{"compound": "ordered Zr0.25Ti0.75Si0.875Ge0.125", "space_group": "Cm, no. 8", "method": "DFT (LDA)", "DOS near E_F (about ±0.4 eV) [states/eV per atom]": 0.409}
{"compound": "C1 V2", "space_group": "P-3m1, no. 164", "system": "Br_{C} center, 1 of 9 replaced", "method": "r²SCAN+SOC", "DOS near E_F (about ±0.4 eV) [states/eV per atom]": 0.643}
{"compound": "ordered Sn0.4Si0.6", "space_group": "I-4m2, no. 119", "system": "neutral V_{Si} center (site 3 of 3), 30-atom host supercell", "method": "r²SCAN+SOC", "theoretical highest occupied to lowest unoccupied eigenvalue gap [eV]": 0.000}
{"compound": "ordered CaPb2Se1.5S1.5", "space_group": "Pmmm, no. 47", "method": "PET-OMat-S (machine-learned potential)", "formation energy per atom [eV/atom]": -1.04}
{"compound": "TlNO2 (thallium nitrite)", "space_group": "P3_121, no. 152", "system": "(10-10) surface, slab thickness = 15.9 Å", "method": "r²SCAN+rVV10", "remark": "doubtful: the cells may differ in a second way, such as a distortion that only some of them made, so their differences needn't come from the stated change", "VBM depth below vacuum [eV]": 5.44}
{"compound": "Al1 Si1 Ta4", "space_group": "I422, no. 97", "system": "(100) surface, slab thickness = 12.4 Å", "method": "WC", "DOS near E_F (about ±0.2 eV) [states/eV per atom]": 0.769}
{"compound": "C1 S1 V2", "space_group": "R-3m, no. 166", "system": "Se_{S} center, 1 of 7 replaced", "method": "r²SCAN+SOC", "DOS near E_F (about ±0.4 eV) [states/eV per atom]": 0.664}
{"compound": "Al1 Ga1 Mg1 S3 Te1", "space_group": "P1, no. 1", "method": "DFT-r2SCAN", "volume [A^3/atom]": 24.7}
{"compound": "In1 N3 Sc2", "space_group": "P4/nmm, no. 129", "system": "(100) surface, slab thickness = 9.6 Å", "method": "DFT-PBEsol", "theoretical bandgap [eV]": 0.00}
{"compound": "C1 Ge1 Si2", "space_group": "Cmm2, no. 35", "system": "neutral V_{C} center (site 2 of 2), pure-element reservoirs, 32-atom supercell", "method": "PET-OMat-S (machine-learned potential)", "formation energy [eV]": 1.47}
{"compound": "Cu1 Sb2 Yb1", "space_group": "P4/nmm, no. 129", "system": "(100) surface, slab thickness = 12.9 Å", "method": "DFT-PBEsol", "theoretical bandgap [eV]": 0.00}
{"compound": "Ba2 Ca4 Sr3", "space_group": "C2/m, no. 12", "system": "neutral Ba_{i} center, pure-element reservoirs, 36-atom supercell", "method": "DFT-r2SCAN", "formation energy [eV]": 1.36}
{"compound": "Co2NbGe2", "space_group": "I4/mmm", "method": "DFT-PBEsol", "Debye temperature from elastic constants [K]": 420.0}
{"compound": "S2 Se2 Sn1 Zr1", "space_group": "Pmn2_1, no. 31", "system": "2D slab, 1-layer", "method": "HISS", "remark": "doubtful", "conduction band minimum below the vacuum level [eV]": 5.98}
{"compound": "RuPtNi2Al2", "space_group": "P4mm", "system": "neutral Ru vacancy, 24-atom cell, from the pure elements", "method": "DFT (LDA)", "remark": "doubtful: it includes the strain energy of another functional's geometry", "formation energy [eV]": 1.40}
{"compound": "Au4 Ca5 Ge1", "space_group": "P4/mmm, no. 123", "system": "(101) surface, slab thickness = 10.4 Å", "method": "DFT-r2SCAN", "DOS near E_F (about ±0.2 eV) [states/eV per atom]": 0.518}